Relaxed structures from a DFT study of Sb on As's site at the Ga core of the 90° Shockley partial in GaAs (F-43m)

They can include metastable forms and reference structures, such as a clean host or a free molecule. Learned potentials proposed many of the starting structures, and made any amorphous part.

The defect in the dipole's cell (As287Ga288Sb), relaxed in r2SCAN:
576
Lattice="19.6274 -19.6999 0.0151 21.968 19.6999 -0.0305 0 0 16.0337" pbc="T T T"
As 20.429 -16.825 0.011
Ga 22.72 -15.995 0.01
As 15.681 -13.534 0.012
As 22.622 -13.538 0.007
Ga 18.003 -12.71 0.012
As 10.981 -10.257 0.023
As 17.971 -10.25 0.009
Ga 13.323 -9.438 0.012
Ga 20.291 -9.433 0.006
As 20.328 -6.974 0.006
As 27.201 -6.99 -0.001
Ga 22.644 -6.151 0.002
Ga 29.504 -6.202 0.018
Ga 8.594 -6.119 0.021
As 8.459 -3.661 0.036
As 15.871 -3.683 0.015
As 22.77 -3.691 0.001
As 29.562 -3.744 0.012
Ga 3.802 -2.864 0.015
Ga 18.22 -2.867 0.013
Ga 25.088 -2.862 -0.007
Ga 10.735 -2.731 0.002
As 18.544 -0.419 -0.001
Ga 1.1 0.416 0.022
As 35.444 2.826 0.004
As 21.146 2.873 -0.005
Ga 23.474 3.71 -0.007
Ga 37.757 3.709 -0.012
Ga 16.643 3.752 -0.002
As 30.601 6.104 0.032
As 16.711 6.187 0.004
As 23.582 6.164 -0.002
Ga 19.004 6.992 -0.003
Ga 25.911 6.977 0.003
Ga 32.938 6.956 0.001
As 12.132 9.409 -0.014
As 19.022 9.438 0.002
As 25.944 9.438 0
Ga 14.428 10.203 0.025
Ga 21.318 10.265 -0.006
Ga 28.269 10.261 0.012
As 21.278 12.72 -0.01
As 28.243 12.726 -0.005
Ga 16.685 13.462 -0.01
Ga 23.58 13.544 -0.012
As 23.466 15.999 -0.021
Ga 18.845 16.798 -0.02
As 3.44 -0.413 0.079
Ga 7.888 0.42 0.069
Ga 30.586 3.62 0.086
As 14.402 12.642 0.068
Ga 31.871 -3.017 0.215
Ga 13.892 0.619 0.267
As 32.428 -0.627 0.724
Ga 11.645 0.619 1.307
As 34.721 -0.617 1.742
Ga 12.175 -6.051 1.945
As 12.234 -3.566 1.88
As 28.792 -0.474 1.949
Ga 24.332 0.429 1.932
As 10.973 2.94 1.896
Ga 8.702 7.01 1.943
As 16.981 -16.817 2.012
Ga 19.286 -15.985 2.016
As 19.171 -13.533 2.013
As 26.043 -13.501 1.989
Ga 14.476 -12.753 2.022
Ga 21.477 -12.714 2.01
As 14.474 -10.276 2.02
As 21.441 -10.259 2.007
As 28.305 -10.258 1.987
Ga 30.614 -9.51 2
Ga 9.817 -9.389 2.03
Ga 16.805 -9.434 2.016
Ga 23.742 -9.433 2.006
As 30.605 -7.082 2.007
As 16.845 -6.965 2.02
As 23.771 -6.98 2.005
As 9.827 -6.897 2.02
Ga 19.183 -6.152 2.013
Ga 26.075 -6.174 2
As 5.002 -3.671 2.035
As 19.327 -3.692 2.026
As 26.17 -3.716 1.998
Ga 35.103 -3.036 2.007
Ga 21.658 -2.856 2.006
Ga 28.472 -2.932 2.013
Ga 14.686 -2.803 1.979
As 21.98 -0.407 1.984
Ga 17.506 0.413 2.028
Ga 39.268 0.43 1.972
As 4.234 2.874 2
As 17.718 2.87 2.002
As 24.64 2.875 1.987
Ga 34.155 3.574 2.01
Ga 20.021 3.7 2.002
Ga 27.01 3.672 1.998
Ga 6.486 3.76 1.964
Ga 13.216 3.825 1.968
As 27.089 6.141 2.001
As 34.102 6.073 1.997
As 13.271 6.242 2
As 20.128 6.154 2.002
Ga 29.436 6.946 2.042
Ga 15.575 6.985 2.009
Ga 22.434 6.988 2.002
As 15.58 9.42 2.025
As 22.469 9.445 2.001
As 29.462 9.433 2.015
Ga 17.869 10.24 2.007
Ga 24.783 10.272 2.002
As 17.829 12.687 2.007
As 24.756 12.732 1.996
Ga 20.113 13.523 1.996
Ga 27.074 13.57 2.003
As 20 15.976 1.984
Ga 22.278 16.816 1.981
As 21.952 19.273 1.987
Ga 32.889 -6.305 2.114
Ga 7.314 -2.79 2.077
As 15.214 -0.395 2.059
Ga 4.637 0.425 2.069
As 31.709 2.772 2.139
As 32.853 -3.873 2.239
As 7.016 -0.335 2.208
Ga 31.035 0.398 2.454
As 11.756 -0.359 3.635
Ga 11.195 -2.749 3.931
As 38.071 -0.431 3.914
Ga 27.649 0.408 3.903
Ga 35.69 0.414 3.88
Ga 9.857 3.804 3.923
As 9.845 6.235 3.94
As 20.437 -16.823 4.019
Ga 22.729 -15.994 4.022
As 15.68 -13.548 4.019
As 22.618 -13.544 4.014
Ga 18.002 -12.719 4.016
Ga 24.908 -12.72 4.008
As 10.982 -10.26 4.027
As 17.975 -10.26 4.015
As 24.865 -10.274 4.007
Ga 27.16 -9.477 3.996
Ga 13.307 -9.388 4.007
Ga 20.294 -9.441 4.012
As 20.332 -6.984 4.011
As 27.159 -7.044 4.004
As 13.326 -6.899 3.984
Ga 29.468 -6.335 4.011
Ga 22.644 -6.153 4.007
Ga 15.683 -6.107 4.02
Ga 8.67 -5.995 4.029
As 29.462 -3.919 4
As 36.232 -3.769 4.031
As 22.771 -3.698 4.006
As 15.782 -3.641 4.029
As 8.694 -3.488 4.032
Ga 3.769 -2.877 4.025
Ga 25.082 -2.874 4
Ga 18.167 -2.847 4.017
As 3.434 -0.421 4.021
As 25.351 -0.42 3.973
Ga 1.119 0.422 3.997
Ga 14.055 0.398 4.046
Ga 20.877 0.422 4.021
As 28.151 2.831 4.025
As 14.286 2.872 3.955
As 21.157 2.873 4.002
As 35.415 2.857 3.997
As 7.573 3.001 3.988
Ga 16.581 3.683 4
Ga 23.488 3.705 3.995
Ga 37.755 3.696 3.98
As 16.681 6.138 4.011
As 23.596 6.166 4
Ga 32.942 6.947 4.009
Ga 12.135 7.017 4.002
Ga 18.979 6.961 4.005
Ga 25.926 6.99 4.002
As 12.127 9.444 4.009
As 19.009 9.413 4.007
As 25.969 9.46 4.001
Ga 14.437 10.193 4.037
Ga 21.305 10.25 4.005
Ga 28.3 10.304 4.011
As 21.267 12.705 4
As 28.304 12.788 4.001
Ga 16.685 13.48 4.019
Ga 23.568 13.532 3.998
As 23.443 15.985 3.99
Ga 18.846 16.817 3.98
As 18.528 -0.404 4.073
Ga 30.57 3.614 4.133
As 30.597 6.1 4.074
As 14.42 12.622 4.078
Ga 31.67 -3.044 4.242
Ga 8.064 0.61 4.288
As 31.156 -0.639 4.77
Ga 10.305 0.602 5.324
As 28.854 -0.622 5.762
As 34.775 -0.481 5.928
Ga 39.246 0.417 5.929
As 10.939 2.925 5.903
As 16.96 -16.828 6.017
Ga 19.271 -15.997 6.021
As 19.162 -13.542 6.023
As 26.043 -13.503 6.024
Ga 14.51 -12.702 6.02
Ga 21.47 -12.724 6.021
As 21.434 -10.268 6.018
As 28.307 -10.257 6
As 14.487 -10.235 6.007
Ga 30.608 -9.484 6.029
Ga 9.818 -9.389 6.031
Ga 16.819 -9.422 6.015
Ga 23.735 -9.444 6.01
As 30.602 -7.054 6.038
As 16.857 -6.963 6.01
As 23.758 -6.994 6.013
As 9.828 -6.898 6.029
Ga 19.191 -6.151 6.013
Ga 26.062 -6.204 6.011
Ga 12.177 -6.052 6.008
As 26.134 -3.757 6.011
As 4.992 -3.697 6.016
As 19.322 -3.695 6.008
As 12.233 -3.565 6.008
Ga 28.43 -3.026 5.986
Ga 21.658 -2.862 6.008
Ga 35.077 -2.945 6.018
Ga 7.3 -2.81 6.013
As 21.992 -0.415 6.016
Ga 24.309 0.44 5.997
As 4.232 2.878 6.013
As 17.698 2.866 6.009
As 24.622 2.885 6.008
Ga 13.231 3.714 5.968
Ga 20.015 3.688 6.003
Ga 26.977 3.701 6.002
Ga 34.235 3.691 6.038
Ga 6.497 3.757 6.018
As 20.123 6.147 6.008
As 13.255 6.163 5.989
As 27.078 6.162 6.014
As 34.156 6.154 6.012
Ga 8.706 7.006 5.96
Ga 15.553 6.958 6.016
Ga 22.434 6.977 6.004
Ga 29.421 6.976 6.049
As 15.572 9.4 6.038
As 22.468 9.435 6.006
As 29.457 9.453 6.023
Ga 17.866 10.219 6.011
Ga 24.782 10.258 6.005
As 17.836 12.665 6.01
As 24.748 12.717 6
Ga 20.112 13.528 6.002
Ga 27.063 13.549 5.998
As 19.997 15.986 5.99
Ga 22.277 16.825 5.991
As 21.969 19.285 5.967
Ga 32.897 -6.292 6.092
Ga 14.646 -2.778 6.056
As 6.745 -0.4 6.095
Ga 4.465 0.415 6.056
Ga 17.329 0.421 6.069
As 32.866 -3.858 6.173
As 14.936 -0.328 6.194
As 31.908 2.825 6.152
Ga 32.55 0.443 6.461
As 10.196 -0.383 7.633
Ga 10.813 -2.771 7.898
As 25.512 -0.419 7.937
Ga 27.903 0.42 7.897
Ga 35.928 0.391 7.883
Ga 9.869 3.78 7.918
As 20.43 -16.825 8.027
Ga 22.722 -15.996 8.027
As 15.683 -13.536 8.025
As 22.624 -13.539 8.024
Ga 18.003 -12.71 8.028
Ga 24.906 -12.68 8.016
As 10.982 -10.25 8.038
As 17.972 -10.25 8.024
As 24.879 -10.236 8.016
Ga 13.317 -9.416 8.015
Ga 20.292 -9.434 8.022
Ga 27.182 -9.438 8.005
As 20.328 -6.975 8.021
As 27.202 -6.99 8.016
As 13.357 -6.942 7.992
Ga 22.645 -6.151 8.018
Ga 29.505 -6.202 8.035
Ga 8.594 -6.111 8.033
Ga 15.706 -6.138 8.017
As 36.224 -3.796 8.005
As 8.499 -3.655 8.032
As 15.837 -3.682 8.012
As 22.774 -3.691 8.013
As 29.563 -3.744 8.029
Ga 3.797 -2.864 8.027
Ga 18.198 -2.866 8.016
Ga 25.091 -2.862 8.008
As 18.539 -0.422 8.015
As 38.222 -0.438 7.967
Ga 1.1 0.416 8.039
Ga 20.859 0.423 7.999
As 35.445 2.826 8.021
As 7.629 2.881 7.998
As 21.144 2.872 8.011
As 28.187 2.859 7.982
As 14.363 3.005 8.004
Ga 23.473 3.71 8.01
Ga 37.758 3.708 8.004
Ga 16.644 3.753 8.014
As 30.603 6.108 8.048
As 9.838 6.212 7.958
As 16.711 6.187 8.021
As 23.582 6.164 8.014
Ga 12.137 6.98 7.99
Ga 19.004 6.992 8.014
Ga 25.912 6.979 8.019
Ga 32.94 6.961 8.017
As 12.132 9.411 8.003
As 19.022 9.438 8.019
As 25.947 9.439 8.016
Ga 14.427 10.203 8.042
Ga 21.318 10.265 8.01
Ga 28.272 10.264 8.028
As 21.277 12.719 8.007
As 28.245 12.728 8.011
Ga 16.685 13.462 8.007
Ga 23.579 13.544 8.005
As 23.462 15.999 7.994
Ga 18.844 16.798 7.998
As 3.44 -0.414 8.094
Ga 7.905 0.4 8.074
Ga 30.587 3.622 8.102
As 14.402 12.643 8.085
Ga 31.872 -3.017 8.232
Ga 13.889 0.624 8.278
As 32.428 -0.627 8.741
Ga 11.642 0.633 9.303
As 12.242 -3.564 9.835
As 34.721 -0.617 9.759
Ga 24.333 0.429 9.947
As 10.97 2.948 9.901
As 16.981 -16.817 10.029
Ga 19.286 -15.985 10.033
As 19.171 -13.533 10.029
As 26.045 -13.506 10.005
Ga 14.476 -12.752 10.029
Ga 21.477 -12.714 10.026
As 14.473 -10.275 10.018
As 21.441 -10.259 10.024
As 28.305 -10.259 10.005
Ga 30.614 -9.51 10.017
Ga 9.818 -9.388 10.048
Ga 16.805 -9.434 10.03
Ga 23.742 -9.433 10.023
As 30.605 -7.083 10.024
As 16.844 -6.965 10.035
As 23.771 -6.98 10.021
As 9.828 -6.896 10.032
Ga 19.183 -6.152 10.027
Ga 26.075 -6.174 10.017
Ga 12.177 -6.049 9.961
As 5.004 -3.671 10.038
As 19.326 -3.692 10.023
As 26.169 -3.717 10.014
Ga 35.103 -3.036 10.025
Ga 21.658 -2.856 10.013
Ga 28.472 -2.932 10.029
Ga 14.691 -2.802 9.994
As 28.792 -0.474 9.965
As 21.98 -0.407 9.998
Ga 17.506 0.413 10.045
Ga 39.269 0.431 9.989
As 4.236 2.873 10.016
As 17.718 2.871 10.019
As 24.64 2.875 10.002
Ga 34.155 3.574 10.025
Ga 20.021 3.7 10.019
Ga 27.011 3.673 10.014
Ga 6.491 3.753 9.976
Ga 13.216 3.825 9.982
As 27.089 6.142 10.017
As 34.102 6.073 10.011
As 13.271 6.242 10.016
As 20.128 6.155 10.018
Ga 8.703 7.01 9.961
Ga 15.575 6.986 10.025
Ga 22.435 6.988 10.019
As 15.58 9.421 10.041
As 22.47 9.446 10.017
As 29.463 9.434 10.032
Ga 17.869 10.241 10.024
Ga 24.784 10.272 10.018
As 17.829 12.688 10.023
As 24.756 12.732 10.012
Ga 20.113 13.523 10.013
Ga 27.074 13.569 10.018
As 20 15.976 10.001
Ga 22.279 16.817 9.998
As 21.953 19.273 10.003
Ga 32.889 -6.305 10.132
Ga 7.317 -2.793 10.069
As 15.213 -0.394 10.069
Ga 4.642 0.425 10.081
Ga 29.437 6.947 10.058
As 7.023 -0.338 10.217
As 31.708 2.772 10.154
As 32.853 -3.873 10.256
Ga 31.035 0.398 10.47
As 11.743 -0.331 11.624
Ga 11.124 -2.707 11.825
As 38.072 -0.43 11.931
Ga 27.648 0.407 11.919
Ga 35.69 0.415 11.897
Ga 9.858 3.799 11.938
As 20.438 -16.823 12.035
Ga 22.73 -15.994 12.037
As 15.678 -13.546 12.032
As 22.618 -13.544 12.031
Ga 18.001 -12.719 12.031
Ga 24.909 -12.721 12.023
As 10.982 -10.266 12.043
As 17.973 -10.26 12.03
As 24.865 -10.275 12.024
Ga 27.16 -9.479 12.014
Ga 13.313 -9.408 12.011
Ga 20.292 -9.44 12.028
As 20.331 -6.983 12.026
As 27.158 -7.045 12.022
As 13.335 -6.928 11.987
Ga 29.467 -6.335 12.028
Ga 22.643 -6.152 12.023
Ga 15.687 -6.11 12.039
Ga 8.672 -6.002 12.041
As 29.461 -3.919 12.017
As 36.233 -3.769 12.049
As 22.766 -3.697 12.018
As 15.818 -3.641 12.031
As 8.666 -3.49 12.028
Ga 3.776 -2.876 12.036
Ga 25.079 -2.874 12.014
Ga 18.19 -2.848 12.021
As 3.438 -0.421 12.034
As 25.35 -0.421 11.989
Ga 1.122 0.421 12.012
Ga 20.881 0.423 12.035
As 28.15 2.83 12.041
As 14.284 2.87 11.97
As 21.159 2.875 12.018
As 35.415 2.857 12.013
As 7.573 2.997 12.005
Ga 16.58 3.684 12.016
Ga 23.489 3.705 12.011
Ga 37.754 3.698 11.995
As 16.68 6.139 12.027
As 9.845 6.231 11.957
As 23.596 6.167 12.016
Ga 32.941 6.943 12.025
Ga 12.136 7.016 12.019
Ga 18.98 6.961 12.021
Ga 25.926 6.99 12.018
As 12.127 9.443 12.026
As 19.009 9.414 12.023
As 25.968 9.459 12.017
Ga 21.306 10.251 12.021
Ga 28.298 10.302 12.027
As 21.269 12.706 12.017
As 28.303 12.787 12.016
Ga 16.685 13.48 12.035
Ga 23.569 13.533 12.014
As 23.448 15.986 12.004
Ga 18.847 16.818 11.997
As 18.536 -0.402 12.086
Ga 14.055 0.393 12.056
Ga 30.57 3.612 12.149
As 30.596 6.097 12.09
Ga 14.437 10.192 12.054
As 14.42 12.621 12.095
Ga 31.669 -3.044 12.26
Ga 8.059 0.606 12.307
As 31.155 -0.64 12.787
Ga 10.299 0.597 13.343
As 28.852 -0.622 13.779
As 34.775 -0.481 13.945
Ga 39.247 0.419 13.945
As 10.938 2.92 13.922
As 16.958 -16.826 14.034
Ga 19.271 -15.997 14.037
As 19.161 -13.541 14.039
As 26.042 -13.502 14.04
Ga 14.511 -12.705 14.036
Ga 21.469 -12.723 14.037
As 21.432 -10.267 14.035
As 28.308 -10.261 14.018
As 14.486 -10.24 14.024
Ga 30.608 -9.485 14.046
Ga 9.804 -9.413 14.047
Ga 16.818 -9.426 14.033
Ga 23.733 -9.443 14.026
As 16.86 -6.966 14.027
As 23.756 -6.993 14.029
As 9.809 -6.932 14.045
Ga 12.174 -6.172 14.029
Ga 26.06 -6.203 14.027
Ga 19.194 -6.149 14.03
As 26.13 -3.756 14.027
As 4.992 -3.697 14.032
As 19.327 -3.694 14.025
Sb 12.234 -3.546 14.031
Ga 28.427 -3.026 14.002
Ga 21.66 -2.862 14.025
Ga 35.076 -2.945 14.035
Ga 7.296 -2.802 14.032
As 21.993 -0.415 14.033
Ga 24.309 0.439 14.014
As 4.231 2.878 14.03
As 17.707 2.88 14.025
As 24.621 2.883 14.025
Ga 13.23 3.711 13.985
Ga 20.022 3.696 14.019
Ga 26.975 3.697 14.018
Ga 6.495 3.759 14.033
As 13.255 6.161 14.006
As 20.126 6.153 14.025
As 27.073 6.157 14.031
As 34.155 6.152 14.029
Ga 8.708 7.001 13.978
Ga 15.553 6.957 14.033
Ga 22.436 6.98 14.021
As 22.469 9.437 14.023
As 29.446 9.439 14.04
Ga 17.866 10.219 14.028
Ga 24.783 10.259 14.022
As 17.836 12.665 14.027
As 24.749 12.718 14.016
Ga 20.113 13.528 14.019
Ga 27.064 13.549 14.015
As 20 15.986 14.006
Ga 22.282 16.826 14.007
As 21.97 19.285 13.982
As 30.602 -7.055 14.055
Ga 32.897 -6.292 14.109
Ga 14.773 -2.738 14.076
As 6.742 -0.394 14.119
Ga 4.461 0.415 14.073
Ga 17.351 0.442 14.082
Ga 34.234 3.69 14.055
Ga 29.415 6.966 14.066
As 15.572 9.399 14.054
As 32.866 -3.858 14.189
As 14.969 -0.297 14.208
As 31.908 2.824 14.169
Ga 32.55 0.443 14.477
As 10.171 -0.355 15.677
Ga 27.901 0.419 15.914
Ga 35.928 0.391 15.9
Ga 9.872 3.771 15.942
Ga 24.905 -12.679 16.032
As 24.878 -10.235 16.032
Ga 27.182 -9.438 16.021
As 13.366 -6.975 16.027
Ga 15.71 -6.142 16.033
As 36.225 -3.796 16.021
As 25.51 -0.42 15.955
As 38.223 -0.437 15.983
Ga 20.862 0.424 16.018
As 7.622 2.894 16.018
As 28.186 2.857 16
As 14.361 3.003 16.023
As 9.84 6.205 15.977
Ga 12.138 6.978 16.008
